{"compound": "tetragonal SnF₄", "space_group": "I4/mmm", "method": "r²SCAN+rVV10", "density [g/cm³]": 5.11, "energy above competing phases [meV/atom]": -539, "cohesive energy [eV/atom]": 4.08, "experiment": "density = 4.75 g/cm³, cohesive energy = 3.69 eV per atom (heats of formation)"}
{"compound": "orthorhombic Ca₂Sb₂O₇", "space_group": "Imma", "method": "DFT (r2SCAN)", "density [g/cm³]": 5.17, "cohesive energy [eV/atom]": 5.01}